orthorhombic AuLuOS in #67
functional: PBEsol
crystal density: 10.50 g/cm3
⟨d_NN⟩: 2.298 Å
lattice parameter a: 5.458 Å
lattice parameter b: 5.464 Å
c: 8.908 Å
mean distance between the lutetium site and the 4 closest atoms: 2.208 Å

triclinic GaIn2Zn2Ge in #1, +1.6% biaxial strain in the (001) plane
functional: HSE06
remark: doubtful: this method may have relaxed the cell to another structure than the given one
average DOS within approximately ±0.2 eV of the Fermi level: 0.319 states/eV per atom
elastic strain energy: 2.651 meV per atom
average of the two in-plane principal stresses (tension taken as positive): 1.133 GPa

monoclinic C2H9N4Te4P in #9
functional: LDA
electron effective mass: 0.99 m_0

C6H10Cl4N4Pd in P-1
functional: r²SCAN+D3(BJ)
remark: doubtful
electron effective mass: 2.39 m_0

CrTi2HfN4 in R3m, at 8 GPa
functional: PBEsol
average DOS within approximately ±0.2 eV of the Fermi level: 0.320 states/eV per atom
spin polarization near the Fermi level: -22.33 %
largest local spin magnetic moment μ_spin: 2.042 μB

Cs2NbBr6 in C2/m
functional: PBEsol
average DOS within approximately ±0.2 eV of the Fermi level: 1.090 states/eV per atom

rhombohedral ZnNi2IrSc4 in #166, -1.5% uniaxial strain along [1-100]
functional: PBEsol
atomic volume: 16.1 Å³ per atom

HfMo5 in Cmmm
functional: PBEsol
calculated energy band gap: 0.00 eV

tetragonal W7Ta in #139
functional: r²SCAN
atomic volume: 16.1 Å³ per atom

orthorhombic Ga2CuBa in #63
functional: PBEsol
remark: without LO-TO splitting
highest-frequency Γ mode without LO–TO splitting: 212 cm^-1

orthorhombic Ag3RhLa4 in #25
functional: PET-MAD-S 1.6 (machine-learned potential)
lowest Γ-point phonon frequency excluding acoustic modes (imaginary reported as negative): 10.29 cm^-1

tetragonal GaNi2Fe in #123, at 7.5 GPa
functional: PBEsol
lattice parameter a: 3.526 Å
c: 3.505 Å
crystal density: 9.255 g/cm3
⟨d_NN⟩: 2.486 Å
shortest Ga–X distance (X in the first shell): 2.486 Å
first-shell Ga bond distance (max.): 2.494 Å

cubic AlNiTi6 in #200, -0.5% biaxial strain in the (001) plane
functional: r²SCAN
crystal density: 4.956 g/cm3
⟨d_NN⟩: 2.505 Å
shortest Al–X distance (X in the first shell): 2.807 Å
first-shell Al bond distance (max.): 2.826 Å
perpendicular strain ε_⊥ along the (001) normal: 0.440 %

rhombohedral BiMnO3 (bismuth manganite) in #146
functional: MACE-MPA-0 (machine-learned potential)
remark: not the ground state; doubtful
atomic volume: 12.8 Å³ per atom

orthorhombic BrI in #63
functional: rev-vdW-DF2
remark: doubtful: it relaxed to a cell whose proportions differ from the given one's by over 8%
atomic volume: 36.0 Å³ per atom

monoclinic C2H2N6O4 in #14, at 2 GPa
functional: r²SCAN+D3(BJ)
remark: doubtful: two programs disagree under rVV10
m_h* (harmonic average over directions): 5.101 m_0

tetragonal ordered Sn0.5Si0.5As in #122
functional: PET-OMAD-S (machine-learned potential)
enthalpy of formation: 0.11 eV per atom

LuBiO4 in I41/a
functional: r²SCAN+D3(BJ)
remark: doubtful
m_h* (harmonic average over directions): 1.613 m_0

NaMoTl2F6 in Fm-3m
functional: HSE06
largest local spin magnetic moment μ_spin: 2.597 μB

Zn2InSb2 in P-3m1
functional: WC
average DOS within approximately ±0.2 eV of the Fermi level: 0.332 states/eV per atom

Ba4NiAsO8 in Cmmm
functional: PBEsol
average DOS within approximately ±0.4 eV of the Fermi level: 0.274 states/eV per atom
spin polarization near the Fermi level: -24.17 %
largest local spin magnetic moment μ_spin: 0.773 μB

Sc5AlB2N8 in P3m1, at 3 GPa
functional: PBEsol
atomic volume: 11.5 Å³ per atom

orthorhombic AlGa3PSb3 in #25
functional: PBEsol
enthalpy of formation: -0.17 eV per atom

tetragonal In2MgSiN4 in #121
functional: PBEsol
single-crystal elastic constant C13: 131.0 GPa
single-crystal elastic constant C33: 187.7 GPa
single-crystal elastic constant C44: 109.8 GPa
Poisson's ratio from the Hill-averaged bulk and shear moduli: 0.296
polycrystalline longitudinal sound velocity: 6.802 km s⁻¹
polycrystalline transverse sound velocity: 3.659 km s⁻¹